DFT (r2SCAN) run on MnFe7 (Fm-3m), on the lattice of MnNi7 finished: calculated energy band gap = 0.00 eV
LAK run on SnSi9 (Imm2) finished: calculated energy band gap = 0.73 eV
HSEsol run on RhCaGeSi2 (I4mm), on the lattice of SrRhGeSi2 finished: calculated energy band gap = 0.00 eV
HISS run on Cu2RhTi (P4/mmm) finished: calculated energy band gap = 0.00 eV
HISS run on AgZnZrHf (P4mm), on the lattice of HfZrAuAg finished: calculated energy band gap = 0.00 eV
r²SCAN+rVV10 run on HfPt5 (P2/m) finished: calculated energy band gap = 0.00 eV
HISS run on Sn3Ge8Si (P3m1) finished: calculated energy band gap = 0.00 eV
DFT (r2SCAN) run on AlIn3P2AsSb (P1), -1% uniaxial strain along [010] finished: calculated energy band gap = 0.92 eV
GW (G₀W₀@LDA) run on rock-salt NaCl, +0.8% biaxial strain in the (110) plane finished: calculated energy band gap = 8.03 eV; vs measured: unstrained NaCl (cubic, Fm-3m): band gap 8.8 eV
DFT-PBEsol run on K3H2F (P-3m1) finished: calculated energy band gap = 3.39 eV
LDA (VWN) run on PtTeCl2 (P-1) finished: calculated energy band gap = 0.93 eV
hybrid DFT (HSE06) run on Sr3BaCl4F4 (I4mm) finished: calculated energy band gap = 5.63 eV